First-principles data

ωB97X-D3(BJ) predicts that gaseous MoMe (name: methylmolybdenum) has a net Hirshfeld charge on the Mo atom of 0.25 e, a sum of Hirshfeld atomic charges over the CH3 ligand of -0.25 e, a Hirshfeld atomic spin population of molybdenum of 4.90 and a Hirshfeld spin population on the methyl ligand of 0.10.
DFT-r2SCAN gives an O atom (bonded to 1 In and 2 Ga; 3.04 Å from the defect) at an O vacancy (charge +2; the missing O was bonded to 3 In and 1 Ga; nearest metals Ga at 2.1 Å, In at 2.4 Å, In at 2.6 Å, Ga at 3.2 Å and In at 3.3 Å) in amorphous indium-gallium oxide (2:1 In:Ga) (remark: such values missed their lab check; a learned potential made the glass) a ¹⁷O NMR quadrupolar coupling parameter C_Q of 3.86 MHz and an asymmetry ηQ of the quadrupole coupling tensor of 0.33.
PBEsol on HSE06 geometries gives N_{i} in beta-gallium sesquioxide [C2/m] (charge +2, spin 1/2, about C1 symmetry, nucleus: Ga with 6 O at 1.90 to 2.05 Å, 2.77 Å from the atom with the most spin) an e²qQ/h for ⁶⁹Ga of 7.35 MHz and a net spin within the atom's Voronoi cell of 0.017 electrons.
ωB97M-V//ωB97X-D3(BJ) gives gaseous SnF2Br2 (name: dibromodifluorotin) a weight of Br-centered 4p orbitals in the relaxed anion's excess-electron orbital of 45 %, a weight of Sn-centered 5s orbitals in the relaxed anion's excess-electron orbital of 35 %, a weight of Sn-centered 5p orbitals in the relaxed anion's excess-electron orbital of 10 %, a weight of F-centered 2p orbitals in the relaxed anion's excess-electron orbital of 7 % and an RMS radius of the excess-electron orbital in the relaxed anion of 2.4 Å.
r²SCAN+rVV10 + harmonic transition-state theory on rescaled r²SCAN geometries and vibrations predicts that H migration by the interstitial mechanism in ZrB2 [P6/mmm] (no tunneling, in the fastest direction, within the (001) plane, under 1 bar of H2, as if the solution stayed dilute and no compound formed) (remark: not checked against measurements) has a log10 permeability in atoms/(m·s) at 100 °C of -7.7, a log10 permeability in atoms/(m·s) at 400 °C of 4.2 and a log10 permeability in atoms/(m·s) at 800 °C of 9.6.
DLPNO-CCSD(T)/CBS//B3LYP-D4 plus ωB97M-V/SMD solvation predicts that water-induced Si–O bond rupture in the HSQ model compound SiH2(OH)–OSiH3 in aqueous media (3 further explicit waters, in pure water, associative path) (remark: this method missed its lab check) has a ΔG(separated reactants → reactant complex) at 25 °C of 20.6 kJ mol⁻¹, a ΔG of the adduct intermediate with respect to the separate reactants at 25 °C of 94.2 kJ mol⁻¹ and a ΔG of the product complex vs. separated reactants (25 °C) of 29.1 kJ mol⁻¹.
r²SCAN-D4//ωB97X-D3(BJ) predicts that the gas-phase ion-pair formation e⁻ + OsOCl → OsO⁺ + Cl⁻ + e⁻ (remark: not checked against measurements; a ground state's spin is unsure) has a thermochemical threshold at 0 K of 9.96 eV.
RPBE//r²SCAN+rVV10 predicts that the reaction O-Hf(MeCp)2(OMe)* → O-HfH(MeCp)2* + H2C=O (β-hydride elimination; following O-H* + Hf(MeCp)2Me(OMe) → O-Hf(MeCp)2(OMe)* + CH4; the grafted Hf is bonded to one O of the surface) on hydroxylated α-cristobalite SiO2(101) with 4.9 single silanols per nm² (1.63 nm² cell) (remark: not checked against measurements; a lower path may exist) has an activation barrier of 2.44 eV and a ΔE‡_rev (adsorbed products) of 0.69 eV.
r²SCAN+rVV10 gives V,N-codoped polar orthorhombic Hf0.5Zr0.5O2 (Pca2₁) with V on 6.25% of cation sites and N on 3.12% of anion sites (stress-free, one quasi-random Hf15Zr15V2O62N2 cell, single domain, axis 1 the long one and 3 along the polarization as counted from fluorite) (remark: not checked against measurements) an e31 of -2.55 C/m2, an e32 of -2.01 C/m2, an e15 of -0.45 C/m2 and an e24 of 0.64 C/m2.
harmonic transition-state theory on RPBE//rev-vdW-DF2 predicts that *BN(C(CH3)(NCH3))(CH3) dissociation to *Me-amd + *B on Cu(111) (Me-amd: N,N'-dimethylacetamidinate) has a log10 k_fwd (s⁻¹) at 200 °C of -13.1, a log10 k_fwd (s⁻¹) at 300 °C of -8.6, a log10 k_fwd (s⁻¹) at 400 °C of -5.5 and a common logarithm of the rate constant of the back reaction in s⁻¹ per site, at 300 °C and unit coverages of 9.7.
transition-state theory on rev-vdW-DF2//r²SCAN+rVV10 gives the reaction Mo(CO)6 → Mo(CO)5* + CO on Cu2O(100) with 5.6 bridging OH/nm² (model of native copper oxide) (1.43 nm² cell, gas at 10 Pa) (remark: this method missed its lab check on sticking probabilities) a log10 of the site-normalised net rate (s⁻¹) at 150 °C, parallel reactions not considered of -9.8, a log10 of the site-normalised net rate (s⁻¹) at 250 °C, parallel reactions not considered of -8.1, a log10 of the site-normalised net rate (s⁻¹) at 350 °C, parallel reactions not considered of -6.9 and a log10 of the site-normalised net rate (s⁻¹) at 450 °C, parallel reactions not considered of -6.0.
DFT-r2SCAN gives indium-doped tetragonal ZrO2 (space group P42/nmc) with In on 12.5% of its cation sites and compensating vacancies on 3.12% of its O sites (stress-free, one quasi-random Zr28In4O62 cell) (remark: not checked against measurements) a mean high-frequency relative permittivity of 4.99.
PBEsol ΔSCF on r²SCAN+rVV10 geometries predicts that an F atom (in F4HMoO; bonded to Mo; accepting an H bond from O; one of 3 alike) of the adsorbed product of the step O-MoF5* + H2O → O-MoF4(OH)* + HF (earlier: MoF6 binds at O-H and loses F as HF) on hydroxylated alpha-phase Al2O3 (0001) with 15.3 × 10¹⁴ bridging OH groups per cm² (coverage 0.73 per nm²) (remark: its lab check passed, but had no case like this; the product may have lower forms; less sure, as electrons probably drifted into a level that the hole pulls down) has a F 1s binding energy (referenced to the vacuum level of the adsorbate-free surface, calibrated to one measured line) of 689.46 eV.
DFT-r2SCAN gives a Ga atom (bonded to 5 O; to 4 O without the defect; 3.44 Å from the defect) at an O vacancy holding one H (charge +1; as H on metal; the missing O was bonded to 2 In and 2 Ga; nearest metals Ga at 1.8 Å, Ga at 2.2 Å, In at 2.3 Å, In at 2.7 Å and Ga at 3.5 Å) in amorphous indium-gallium oxide (1:2 In:Ga) (remark: such values missed their lab check; a learned potential made the glass; includes a lasting rearrangement of the glass) a ⁷¹Ga QCC (C_Q) of -18.5 MHz and an asymmetry ηQ of the quadrupole coupling tensor of 0.42.
r²SCAN with semicore states predicts that an O atom (bonded to 2 Ga and 1 Zn at 1.81 to 2.00 Å) in amorphous gallium-zinc oxide (2:1 Ga:Zn) (defect-free, quenched sample 1) (remark: such values missed their lab check; a learned potential made the glass) has a ¹⁷O NMR quadrupolar coupling parameter C_Q of 5.20 MHz.
LAK on r²SCAN geometries predicts that a Ga atom (neighbours O at 1.83, 1.86, 1.86 and 1.90 Å; nearest metal Ga at 3.00 Å; 2.71 Å from the defect) at interstitial H (charge 0; as H on metal; nearest metals Zn at 1.7 Å, Ga at 1.9 Å, Ga at 2.7 Å, Zn at 2.9 Å and Ga at 2.9 Å) in amorphous gallium-zinc oxide (1:2 Ga:Zn) (remark: a learned potential made the glass; the structure isn't a minimum in HSE06; this form is never the stable one in HSE06) has a s-orbital spin population in the atom's PAW sphere of -0.002 electrons, a p contribution to the atom's net spin in its projector augmented-wave (PAW) sphere of -0.002 electrons and an on-site d spin population (PAW sphere) of 0.000 electrons.